Crystal & System & Theory & Remark & Restoring force on the copper atom at t = 123.64 fs [eV/Å] & Restoring force on the copper atom at t = 149.79 fs [eV/Å] & Restoring force on the copper atom at t = 185.75 fs [eV/Å] \\
\hline
F/Cu(111) at a coverage of 6.1 atoms/nm² & recoil ejection of Cu from the surface, single MD trajectory, 5.739 eV outward normal recoil of Cu (9 Cu-Cu, 1 Cu-F surface bonds, depth 1.44 Å below the top atom), cell area 0.66 nm², 0 K & r2SCAN molecular dynamics & may be off, as the trajectory didn't conserve energy well & 0.62 & 0.86 & 0.55 \\